α-Al2O3 (R-3c), C on O's site next to Zn on Al's site, charge -1, spin 1, about C1 symmetry; hybrid DFT (HSE06); net spin magnetization summed over all Al sites 0.14 electrons; net spin magnetization summed over all C sites 1.41 electrons; net spin magnetization summed over all O sites 0.36 electrons; net spin magnetization summed over all Zn sites 0.09 electrons
AlN, substitutional hafnium impurity at the aluminum site neighboring a missing nitrogen atom, q = +1, S = 1/2, approximate Cs symmetry; PBEsol on HSE06 geometries; net spin magnetization summed over all Al sites 0.40 electrons; net spin magnetization summed over all Hf sites 0.33 electrons; net spin magnetization summed over all N sites 0.27 electrons